Simulation summary

compound & case & theory & remark & projectile depth at 5.6 fs [Å] & projectile depth at 6.6 fs [Å] & projectile depth at 19.1 fs [Å] & projectile depth at 32.2 fs [Å] & projectile depth at 35.6 fs [Å] & projectile depth at 45.7 fs [Å] \\
\hline
adsorbate-free buckled-dimer Si(100)-p(2×2) surface & one impact of a neutral 25 eV H atom, incident along the normal, on a line that passes 1.79 Å from Si at the top and 0.84 Å from Si 1.4 Å below the top, slab at 0 K, depths below the host's highest atom, negative above it & r2SCAN molecular dynamics & the pseudopotentials make the closest collision's repulsion too low; one trajectory, not a mean & 1.25 & 1.79 & 4.38 & 3.45 & 3.86 & 0.91 \\